Simulation summary

- HfZrO4 in Pc, Si on Hf's site next to a vacancy of Hf, polar orthorhombic phase, Hf and Zr in alternate (001) planes, charge -4, C1 symmetry, local vibrational mode: the 3rd highest of 3, mainly a stretch of O-Si: PBEsol at r2SCAN's lattice (remark: its lab check passed, but had no case like this; may lie within the host's longitudinal optical band) harmonic wavenumber 802 cm-1
- amorphous InGaZnO4 surface with 6.9 OH groups per nm², band of the bend of OH bonded to two Zn (mixed with the bend of OH bonded to Ga and In; the lower in wavenumber of 2 such; one mode per cell) at the reacting site after the step O-H* + AlMe3 → O-AlMe2* + CH4, simulation cell of 1.2 nm²: GGA-PBEsol (remark: such values missed their lab check in r2SCAN+rVV10; one small patch, and a learned potential made the glass; the product may have lower forms) harmonic wavenumber 831 cm-1